Computed values

Within HSE06 on r2SCAN geometries, an O atom (bonded to 2 Ga and 1 Zn; 2.82 Å from the defect) at interstitial H (charge -1; as a hydroxyl; nearest metals Zn at 2.4 Å, Ga at 2.5 Å, Ga at 2.7 Å, Zn at 2.9 Å and Zn at 2.9 Å) in a-InGaZnO<sub>4</sub> (remark: such values missed their lab check; a learned potential made the glass; it may ionize in a larger cell; metals trap two of the electrons, and in HSE06 such forms are almost never as stable as charge +1) is found to have a quadrupole coupling C_Q of ¹⁷O of 4.35 MHz. An O atom (bonded to 3 In; 2.70 Å from the defect) at interstitial H (charge -1; as H on metal; nearest metals In at 1.8 Å, In at 2.0 Å, In at 2.2 Å, In at 3.0 Å and In at 3.4 Å) in a-In<sub>2</sub>O<sub>3</sub> was studied in r2SCAN (remark: such values missed their lab check; a learned potential made the glass; usually not the lowest form at this charge; includes a lasting rearrangement of the glass), where its quadrupole coupling C_Q of ¹⁷O equals 4.47 MHz and its field-gradient asymmetry η equals 0.64. An O atom (neighbours Ga at 1.81 Å (which has 4 O), Zn at 2.04 Å (4 O), Zn at 2.14 Å (4 O), In at 2.15 Å (6 O); 2.49 Å from the defect) at interstitial H (charge -1; as H on metal; nearest metals Zn at 1.7 Å, Zn at 1.7 Å, Ga at 2.5 Å, Zn at 3.0 Å and Ga at 3.2 Å) in In-Ga-Zn oxide (amorphous, 1:1:2 metal atomic ratio) was studied in HSE06 on r2SCAN geometries (remark: such values missed their lab check; a learned potential made the glass; usually not the lowest form at this charge; the sign means little, as η is near 1), where its quadrupole coupling C_Q of ¹⁷O equals -4.14 MHz and its field-gradient asymmetry η equals 0.98. An O atom (bonded to 2 In and 1 Ga; 3.05 Å from the defect) at interstitial H (charge +1; as a hydroxyl; nearest metals Ga at 2.4 Å, Ga at 2.5 Å, In at 2.5 Å, In at 2.6 Å and Ga at 3.1 Å) in amorphous ternary oxide containing indium and gallium in a mole ratio of 1 to 1 was studied in r2SCAN (remark: such values missed their lab check; a learned potential made the glass), where its quadrupole coupling C_Q of ¹⁷O equals 5.73 MHz and its field-gradient asymmetry η equals 0.64. An O atom (bonded to 3 Ga at 1.87 to 1.93 Å) in amorphous ternary oxide containing indium and gallium in a mole ratio of 3 to 1 (no defects, quench #2) was studied in r2SCAN with semicore states (remark: such values missed their lab check; a learned potential made the glass), where its quadrupole coupling C_Q of ¹⁷O equals 7.34 MHz. Within HSE06 on r2SCAN geometries, an O atom (bonded to 3 In and 1 Ga; 3.96 Å from the defect) at interstitial H (charge +1; as a hydroxyl; nearest metals In at 2.6 Å, In at 2.8 Å, In at 2.9 Å, In at 3.0 Å and Ga at 3.1 Å) in In-Ga-Zn oxide (amorphous, 2:2:1 metal atomic ratio) (remark: such values missed their lab check; a learned potential made the glass) is found to have a quadrupole coupling C_Q of ¹⁷O of 3.26 MHz. An O atom (bonded to 2 In and 2 Ga; 3.72 Å from the defect) at interstitial H (charge -1; as H on metal; nearest metals In at 1.9 Å, In at 1.9 Å, Ga at 2.7 Å, Ga at 2.8 Å and Ga at 3.3 Å) in amorphous In-Ga oxide (In:Ga = 1:2) was studied in r2SCAN (remark: such values missed their lab check; a learned potential made the glass; usually not the lowest form at this charge; the sign means little, as η is near 1), where its quadrupole coupling C_Q of ¹⁷O equals -3.04 MHz and its field-gradient asymmetry η equals 0.96. Within r2SCAN, an O atom (bonded to 1 In and 3 Zn; 3.98 Å from the defect) at an O vacancy (charge 0; the missing O was bonded to 2 In and 2 Zn; nearest metals In at 1.4 Å, Zn at 2.1 Å, In at 2.7 Å, Zn at 3.2 Å and Zn at 3.3 Å) in amorphous ternary oxide containing indium and zinc in a mole ratio of 1 to 3 (remark: such values missed their lab check; a learned potential made the glass; includes a lasting rearrangement of the glass; the sign means little, as η is near 1) is found to have a quadrupole coupling C_Q of ¹⁷O of -1.49 MHz and a field-gradient asymmetry η of 0.90.